Simulation summary

Formula; Case; Method; Remark; Result
4H-silicon carbide; C self-interstitial adjacent to a N interstitial (Cᵢ–Nᵢ), 4H polytype, charge -1, C1 symmetry; DFT-r2SCAN; -; "length of the defect's N-C bond 1.449 angstrom; ⟨d(C–C)⟩ over 2 C neighbors of the defect C 1.534 angstrom; total spin magnetic moment 0 μ_B"
bare RuAl(110); "N atom (bonded to 2 C and Ti, and to Ru of the surface; one of 2 alike) of intact adsorbed Ti(NMe2)4, coverage 1.00 per nm²"; r²SCAN+rVV10; -; "N–C bond length 1.47 angstrom; N–Ti bond length 2.06 angstrom; d(N–Ru_surf) 2.18 angstrom; height above the topmost non-hydrogen atom of the adsorbate-free surface 2.4 angstrom"
hydroxylated monoclinic HfO2(-111), with 2.3 terminal OH and 2.3 bridging OH per nm²; "N atom (in C7H11HfN; bonded to 2 C and Hf, and to Hf of the surface) of the adsorbed product of the step O-H* + O-Hf(C5H5)(NMe2)2* → (O)2Hf(C5H5)(NMe2)* + HNMe2 (earlier: HfCp(NMe2)3 binds at O-H and loses NMe2 as HNMe2), coverage 0.76 per nm²"; r²SCAN+rVV10; the product may have lower forms; "N–C bond length 1.47 angstrom; N–Hf bond length 2.27 angstrom; d(N–Hf_surf) 2.33 angstrom; height above the topmost non-hydrogen atom of the adsorbate-free surface 0.7 angstrom"
dried amorphous SiO2, with strained, exposed Si and 1.4 free OH per nm²; N atom (bonded to 2 C, and to Si of the surface) of intact adsorbed pyridine, coverage 0.69 per nm²; r²SCAN+rVV10; "one small patch, and a learned potential made the glass; the surface is metastable, as it has a lower form"; "N–C bond length 1.34 angstrom; d(N–Si_surf) 1.89 angstrom; height above the topmost non-hydrogen atom of the adsorbate-free surface 0.2 angstrom"